gamma2-AuZn3, neutral zinc monovacancy, Zn-rich / r²SCAN / formation energy before relaxation 0.56 eV
BaPt2Ga2 [P21/c], neutral barium monovacancy, Ba-rich / r²SCAN / formation energy before relaxation 3.62 eV / ΔM_tot 0.0 μB
aluminium tetraoxycarbide [Cmc21], neutral aluminum monovacancy, site 8b at 0.23 0.34 0.79, Al-rich / r²SCAN / formation energy before relaxation 11.26 eV / ΔM_tot 1 μB
D03 Fe3Ge, neutral iron monovacancy, site 8c at 0.25 0.25 0.25, Fe-rich / r²SCAN / formation energy before relaxation 0.64 eV / ΔM_tot -0.7 μB